DFT results

A gold-for-ruthenium substitution in ScRuAl5 in P4/mmm, No. 123 (1 in 4) was studied in LAK, where its average DOS within approximately ±0.4 eV of the Fermi level equals 0.298 states/eV per atom.
Within LDA, a neutral aluminum-on-tin antisite in Pt9AlSn2 in P4/mmm, No. 123 (24-atom cell) is found to have an average DOS within approximately ±0.4 eV of the Fermi level of 0.480 states/eV per atom.